Calculated properties

1. monoclinic HfO2 (#14), Ru on the Hf site (RuHf), charge state -2: r²SCAN average Bader charge of 2 Hf atoms 3.3 Å from the defect center 2.63 e, Bader charge on a single Hf atom at 3.4 Å from the defect centre 2.64 e, Bader charge on a single O atom at 3.4 Å from the defect centre -1.30 e, Bader charge on a single Hf atom at 3.5 Å from the defect centre 2.65 e, Bader charge on a single Hf atom at 3.6 Å from the defect centre 2.63 e, Bader charge on a single O atom at 3.6 Å from the defect centre -1.29 e